ωB97X-D3(BJ) predicts that the transition-state structure of the silylation Mo(N(CH₃)₂)4 + Si₂H₆ = Mo(N(CH₃)₂)3(SiH₃) + SiH₃N(CH₃)₂ in the gas phase (singlet path) has an imaginary frequency ν‡ (absolute value) of 172 cm^-1, a Mo–Si bond length (additional bond between the reactants) of 2.59 Å, a Mayer bond order for the additional inter-reactant Mo-Si bond of 0.42, a Mo–H bond length (additional bond between the reactants) of 2.11 Å, a Mayer bond order for the additional inter-reactant Mo-H bond of 0.24 and a net charge of the first reactant fragment from Hirshfeld population analysis of 0.21 e.
B3LYP-D4/C-PCM predicts that the first transition state in the aqueous cleavage of the Ga-O bond of Ga(OH)2(H2O)-OZn(OH)(H2O)2 (a cluster model of an oxide of In, Ga, Zn or Sn, such as IGZO or ITO) by oxalic acid (3 further explicit waters, etchant at 1 mol/L, a path on which the metal first binds the new group; at this point: Ga-O forms) has an imaginary frequency (absolute value) of 44 cm^-1.
ωB97X-D3(BJ) predicts that the transition state for the gas-phase protolysis reaction BCl₃ + CH₃CH₂OH → BCl₂OCH₂CH₃ + HCl (singlet path) has an imaginary frequency ν‡ (absolute value) of 1044 cm^-1 and a net charge of the first reactant fragment from Hirshfeld population analysis of -0.21 e.
ωB97X-D3(BJ) predicts that the transition state of the gas-phase oxygen transfer Mo(CH2CHCHCH2)2 + N2O → MoO(CH2CHCHCH2)2 + N2 (triplet path) has an imaginary frequency ν‡ (absolute value) of 654 cm^-1, a Mo–N bond length (additional bond between the reactants) of 2.18 Å, a Mayer bond order for the additional inter-reactant Mo-N bond of 0.32, a net charge of the first reactant fragment from Hirshfeld population analysis of 0.28 e and a sum of atomic spin populations over the first reactant of 1.02.